Computed values

Formula, Case, Functional, Remark, Transition-state energy referenced to the vapor-phase reactant [eV]
bond-breaking step HCOOH* → HCOO* + hydrogen adatom on ruthenium (0001) with a preadsorbed CO density of 9.8 nm⁻², supercell area of 1.02 nm², optB88-vdW//rev-vdW-DF2, the same calculation in rev-vdW-DF2 missed its lab check on clean surfaces' barriers; any barrier to entering the layer is left out, -0.43